When Mo(C6H6)2* → Mo(cyclo[CCHCHCHCHCH])(C6H6)* + H* on Mo(110) with 9.1 CO per nm² adsorbed beforehand (1.75 nm² cell) is calculated with harmonic transition-state theory on r²SCAN+rVV10//rev-vdW-DF2 (remark: the same calculation in rev-vdW-DF2 missed its lab check on clean surfaces' barriers; the barrier may be too low, as DFT didn't follow the whole path; any barrier to entering the layer is left out; DFT didn't follow the whole path; may be too fast, as any rise to the separated fragments isn't counted), the log10 γ (reaction probability per gas-phase collision with the surface, no blocking by the layer, 300 °C) is 0.0.
When the oxidation of the Ga–P bond in the GaP cluster model Ga(OH)2(H2O)-PH2 by Cl2 in aqueous solution (3 further explicit waters, etchant at 1 mol/L, multistep oxidation) is calculated with ωB97M-V/SMD//B3LYP-D4 (remark: this method missed its lab check; includes the metal's uptake of water; the metal may hold too few waters), the Gibbs energy of the intermediate relative to the separated reactants (with the bond whole and no new group other than water on the metal after the oxidant has split, 25 °C) is -227.8 kJ/mol.
When a substitutional aluminum impurity adjacent to a hydrogen interstitial in cubic diamond (carbon) (net spin 1 μB at charge -1 and 0 μB at charge -2) is calculated with HSE06 (remark: the pair isn't bound at some charges; such energies were too low in their lab check), the vertical luminescence energy for conduction-band electron capture, initial defect charge -1 is 0.17 eV, the vertical photoionisation energy for electron release from charge state -2 is 0.61 eV, the vertical photoluminescence energy for hole capture at charge -2 is 4.69 eV and the vertical excitation energy from the VBM to the defect level, initial charge state -1 is 5.13 eV.
When Si on O's site in rhombohedral LaAlO3 [R-3c] is calculated with G0W0@r²SCAN + r²SCAN relaxation energies (remark: r2SCAN misplaces the host's 4f levels; the host's gap may be too narrow; not converged with the cell's size; not checked against measurements), the ε(0/2+) − Ev is 3.86 eV.
When a Si dangling bond (backed by three C) with Sb in place of the Si near the interface of nitrided SiO2 on the polar faces of 4H-SiC (0.7 Å into the 4H-SiC from interface 1, the Si face, (0001), of 4H-SiC against nitrided SiO2) is calculated with HSE06 (remark: one site in one model; shallow levels aren't counted), the stable charge state q at EF = EV (4H-SiC) is 1 e and the q(EF = EC), 4H-SiC is 0.00 e.
We ran r²SCAN ΔSCF on HSE06 geometries on a Zn atom (bonded to 1 N at 1.90 Å and 3 O at 1.96 to 2.18 Å; bonded to the added N; 0.1 Å into the amorphous Al2O3 from the interface) at an O vacancy with 2 N in place of 2 O beside it (charge 0; 0.7 Å into the amorphous Al2O3 from the interface) in a stack of a-Al2O3 on a-InGaZn4O7 (remark: atoms' shifts narrowly missed their lab check; one small model of the interface; includes a wider rearrangement of the stack; atoms move off their sites) and found that its Zn 2p binding energy shift with respect to the same atom without the defect is 0.19 eV.
When a substitutional germanium impurity adjacent to a substitutional selenium impurity in diamond cubic silicon (charge +1, spin 1/2, about C3v symmetry, nucleus: Si with 4 Si at 2.35 to 2.36 Å, 9.96 Å from the atom with the most spin, mean of 3 alike) is calculated with HSE06 (remark: probably depends on the cell's size), the site spin magnetisation (Voronoi-cell integration) is 0.005 electrons, the PAW-sphere s spin population of the atom is 0.001 electrons and the p-projected spin magnetization within the atom's PAW sphere is 0.001 electrons.
When an In atom (neighbours O at 2.05, 2.17, 2.26 and 2.31 Å; H at 1.75 Å; nearest metal Ga at 2.92 Å; 1.75 Å from the defect) at an O vacancy holding one H (charge -1; as H on metal; the missing O was bonded to 2 In and 1 Ga; nearest metals Zn at 1.6 Å, Ga at 1.7 Å, In at 2.3 Å, In at 2.5 Å and In at 3.7 Å) in In-Ga-Zn oxide (amorphous, 1:2:1 metal atomic ratio) is calculated with LAK ΔSCF on r²SCAN geometries (remark: not checked against measurements; a learned potential made the glass; metals trap two of the electrons, and in HSE06 such forms are almost never as stable as charge +1; without the cell's charged background, about 0.2 eV higher per unit of positive charge), the ΔBE(In 3d) relative to the In mean in the defect-free film is -0.06 eV.
We ran r²SCAN on HSE06 geometries on carbon incorporated on the oxygen sublattice adjacent to niobium incorporated on the zirconium sublattice in monoclinic zirconia [P21/c] (charge -2, spin 1/2, on the O site with 4 Zr at a mean 2.21 Å, about C1 symmetry, nucleus: O with 2 Zr at 2.03 to 2.12 Å and 1 Nb at 2.11 Å, 2.11 Å from the atom with the most spin) and found that its ¹⁷O NQCC is -1.04 MHz and its site spin magnetisation (Voronoi-cell integration) is 0.026 electrons.
We ran LC-ωPBE-D3(BJ)/SMD//B3LYP-D4 on attack by H2O2, with retention of its O–O bond, that ruptures the Sn–O bond of a Sn(OH)F2-OSn(OH)3 cluster representing SnO2 in aqueous medium (3 further explicit waters, etchant at 1 mol/L, a path on which the metal first binds the new group) (remark: this method missed its lab check; includes the metal's uptake of water; the metal may hold too few waters; forms with a further bridge, which can be much lower, were left out) and found that its ΔG of the reactant complex vs. separated reactants (25 °C) is -118.1 kJ/mol, its ΔG‡(TS1) vs. separated reactants (Sn–O formation, 25 °C) is -88.2 kJ/mol, its ΔG(INT) relative to isolated reactants (bond unbroken, new metal-bound group other than H₂O, T = 25 °C) is -129.1 kJ/mol and its Gibbs free energy of the product complex relative to the separated reactants at 25 °C is -95.5 kJ/mol.
We ran rev-vdW-DF2 on HCOO on acac-precovered Ru(0001) (2.5 acac/nm²) (1.59 nm² cell, acac: acetylacetonate) and found that its net Bader charge of the adsorbate is -0.64 e, its adsorption-induced work function change is -0.17 eV and its highest adsorbate normal-mode frequency (harmonic approximation) is 2908 cm⁻¹.
When the etch step *In + *OH + HCl(g) + H2O(g) → *In-Cl + H2O(g) + H2O(g) (HCl turning OH into H2O, with H2O as the proton's relay) on cubic bixbyite In2O3(111) with a hydroxylated surface of 3.4 bridging OH/nm² (1.78 nm² cell) is calculated with r²SCAN+rVV10 (remark: not checked against measurements; includes a rearrangement after desorption), the E(both gaseous products desorbed) − E(both adsorbed) is 1.61 eV.
When gaseous Ni(SiHCl2)(tmeda)Cl (tmeda: tetramethylethylenediamine) is calculated with ωB97X-D3(BJ), the dipole moment is 10.34 D.
We ran r²SCAN on an In atom (bonded to 5 O; 3.84 Å from the defect) at an O vacancy (charge +2; the missing O was bonded to 3 In; nearest metals In at 2.2 Å, In at 2.5 Å, In at 3.1 Å, Ga at 3.5 Å and In at 3.5 Å) in In-Ga-Zn oxide (amorphous, 3:1:1 metal atomic ratio) (remark: such values missed their lab check, which had only other elements; a learned potential made the glass) and found that its ¹¹⁵In NMR quadrupolar coupling parameter C_Q is -249 MHz and its η (EFG) is 0.87.
When the elementary step TiCl4* → TiCl3* + Cl* on Al3Ti(110) (Al termination) with CH3 pre-adsorbed at 7.1 per nm² (1.4 nm² cell) is calculated with optB88-vdW//rev-vdW-DF2 (remark: the same calculation in rev-vdW-DF2 missed its lab check on clean surfaces' barriers; the layer has a lower arrangement that the search missed; the surface itself rearranges; the layer rearranges into a higher form than its reference, and a lower one may exist; the search may have missed a lower arrangement of the layer; the layer is metastable; getting through the layer probably has a higher barrier; only an estimate, as no saddle converged), the transition-state energy relative to the adsorbed reactant is 0.37 eV and the TS energy vs. gas-phase reactant is -0.11 eV.
When an In atom (with a share of the trapped electrons; neighbours O at 2.20, 2.20, 2.25 and 2.30 Å; nearest metal Zn at 2.60 Å; 1.84 Å from the defect) at an O vacancy (charge 0; the missing O was bonded to 1 In and 2 Zn; nearest metals Zn at 1.7 Å, In at 1.8 Å, Zn at 2.4 Å, In at 3.5 Å and In at 3.5 Å) in amorphous In-Zn-O with In:Zn = 2:1 is calculated with r²SCAN ΔSCF (remark: not checked against measurements; a learned potential made the glass; includes a lasting rearrangement of the glass), the ΔBE(In 3d) relative to the In mean in the defect-free film is -0.20 eV.
When C on Si's site next to Mg on Si's site in 4H-SiC [P63mc] (on the hexagonal site of Si and the quasi-cubic site of Si, net spin 2 μB at charge 0 and 1 μB at charge -1, in a metastable form at charge -1) is calculated with HISS (remark: the spin is unsure; such barriers missed their lab check, and real ones can be far lower), the ΔEb for h⁺ capture (Marcus), initial charge state -1 is 0.13 eV.
We ran PBEsol on a manganese interstitial in cubic yttrium oxide (in the lowest form on its migration path) (remark: a rival form or path lies close; the supercell may bias an open shell's anisotropy; not checked against measurements) and found that its lowest principal elastic dipole moment at charge +2 and EF = Ev (positive sign: defect expands the lattice) is 8.4 eV, its middle of the three eigenvalues of the elastic dipole P, charge state q = +2, Fermi level pinned at the VBM, P > 0 for expansion is 10.7 eV and its largest principal value of the elastic dipole tensor in charge state +2 with the Fermi level at the VBM (positive for lattice expansion) is 13.6 eV.
When O vacancy close to the Ge(001)/GeO2 interface (0.6 Å into the amorphous GeO2 from interface 1, total charge 0, reaction: among the atoms of Ge-Ge + HCl, a step that breaks Ge-Ge and O-H and forms Ge-Cl, Ge-O, Ge-H and Ge-O) is calculated with HISS (remark: one path at one site in one model; a more direct path may be much lower; may include a change elsewhere in the stack; not checked against measurements), the saddle-point energy relative to the neutral site and HCl at infinite separation is 1.71 eV.
When a tantalum interstitial in hexagonal niobium disilicide [P6222] is calculated with PBEsol on r²SCAN geometries (remark: not checked against measurements; it pushes an atom of Nb off its site), the E_sol(Ta) vs. bulk Ta is 4.79 eV.
We ran r²SCAN on HSE06 geometries on In on Ge's site next to S on Ge's site in diamond-cubic Ge [Fd-3m] (at the measured lattice, charge 0, spin 1/2, about C3v symmetry, nucleus: In with 3 Ge at 2.56 Å and 1 S at 2.65 Å, part of the defect, 4.03 Å from the atom with the most spin) (remark: the cell is far too small for this state; sensitive to the k-mesh) and found that its site spin magnetisation (Voronoi-cell integration) is 0.007 electrons.
When the rupture of the Si–N bond of Si(NH2)(OH)2-N(SiH3)2 (a molecular model of silicon nitride) by the OH⁻ anion together with the N(CH3)4⁺ cation in water (3 further explicit waters, etchant at 1 mol/L, its parts already together, associative path) is calculated with LC-ωPBE-D3(BJ)/SMD//B3LYP-D4 (remark: this method missed its lab check; in ωB97M-V/SMD it lies below a neighboring minimum, so is no barrier from that side), the free energy of the third activated complex (H transfer) relative to the sum of the individual reactant free energies at 25 °C is 3.5 kJ/mol.
When a C atom (bonded to N and 2 C; C-N 1.35 Å, C-C 1.40 to 1.41 Å) of intact adsorbed benzotriazole on bare (101) surface of anatase TiO2 (coverage 0.86 per nm²) is calculated with PBEsol ΔSCF on r²SCAN+rVV10 geometries (remark: its lab check passed, but had no case like this), the C 1s core ionization energy (relative to the vacuum level of the surface with no adsorbate, calibrated using one experimental peak) is 291.50 eV.
When manganese incorporated on the gallium sublattice adjacent to a nitrogen vacancy in hexagonal gallium nitride (net spin 3 μB at charge +2 and 4 μB at charge +1) is calculated with HSE06, the ε(+/2+) − Ev is 0.63 eV and the Ec − ε(+/2+) is 2.58 eV.